polar Pca2₁ ZrO2 with cation-site fractions of 6.25% La and 6.25% Nb, (001) film at 0% biaxial strain, one quasi-random Zr28La2Nb2O64 cell, lowest unconstrained path found for polarization reversal in 32 formula units by HSE06 on r2SCAN+rVV10 geometries → theoretical band gap (at the transition state) 4.75 eV
amorphous oxide of In and Ga in the atomic ratio 2:1, In atom (bonded to 6 O; 3.05 Å from the defect) at interstitial H (charge +1; as a hydroxyl; nearest metals Ga at 2.4 Å, In at 2.6 Å, Ga at 2.8 Å, Ga at 2.9 Å and In at 3.0 Å) by r2SCAN (remark: not checked against measurements; a learned potential made the glass; without the cell's charged background, about 0.2 eV higher per unit of positive charge; with the core hole its sign may differ) → initial-state In 1s binding-energy shift (relative to its element's mean in the defect-free film) 0.02 eV, initial-state In 1s binding-energy shift (relative to the same atom without the defect) 0.14 eV
pristine Mo(110) after an uptake of 4.8 F atoms nm⁻², recoil ejection of MoF2 from the surface, kick along the outward normal to the group MoF2 as a whole with ligands that it shared with its neighbours, which has 10 Mo-Mo and 4 F-Mo bonds to the surface and whose Mo lies 1.37 Å below the highest atom, 0.84 nm² cell at 0 K by r2SCAN → mean length of its Mo-Mo bonds to the surface (before the kick) 2.91 Å, mean length of its F-Mo bonds to the surface (before the kick) 2.22 Å, mean Mo-F bond length within the group (before the kick) 2.31 Å, total Bader charge of the group (before the kick) -1.10 e, Bader charge of the kicked Mo (before the kick) 0.34 e, mean Bader charge of the Mo bonded to it (before the kick) 0.13 e
Si(100)-(2×1)-H phase with all dimers doubly occupied as H–Si–Si–H, band of the umbrella of CH3 bonded to O (mixed with the antisymmetric deformation of CH3 bonded to C; antisymmetric deformation of CH3 bonded to O; one mode per cell) at the reacting site after the step Si-H* + Hf(MeCp)2Me(OMe) → Si-Hf(MeCp)2(OMe)* + CH4, 1.2 nm² cell by PBEsol (remark: not checked against measurements; the product may have lower forms; rough, from few k-points) → infrared intensity (per cell, summed over both in-plane directions) 0.4 km/mol